First-principles data

Task: estimate the PBE result for iron cobalt sulfide (Fe$_3$Co$_3$S$_8$) [R$\bar{3}$m] (biaxially strained by +3% in the (0001) plane, cell otherwise fixed) (remark: doubtful).
Answer: magnetic moment 0.24 μB/atom

Task: estimate the LDA result for copper gallium oxide (CuGaO$_2$) [Cmmm] (relaxed from Cmmm structure 1).
Answer: largest spin moment on one atom 0.000 μB

Task: estimate the CHGNet 0.3.0 (machine-learned potential) result for ordered Si$_{0.25}$Ge$_{0.75}$ [P3m1] (+3% isotropic strain within the (0001) plane).
Answer: energy relative to the unstrained cell 6.069 meV/atom and mean in-plane stress, positive in tension 1.375 GPa

Task: estimate the PBE result for CSi7 [P-4m2].
Answer: density of states within about 0.2 eV of the Fermi level 0.039 states/eV per atom

Q: What does HSE06@PBE give for ordered MgSe$_{0.75}$S$_{1.25}$ [P1]?
A: The theoretical smallest direct gap is 1.301 eV.

Q: What does LDA give for ordered Ge$_{0.25}$Si$_{0.75}$ [P3m1] (-1.5% isotropic strain within the (0001) plane) (remark: doubtful: the gap is so narrow that the bands may be inverted)?
A: The hole mass (harmonic mean over directions) is 0.217 m_e.

Q: What does PBEsol give for CuPt-ordered In$_{0.5}$Ga$_{0.5}$Sb [R3m]?
A: The volume is 31.6 Å³/atom.

Q: What does PBE give for holmium nickel silicide (Ho$_2$Ni$_3$Si$_5$) [Ibam]?
A: The volume is 14.9 Å³/atom.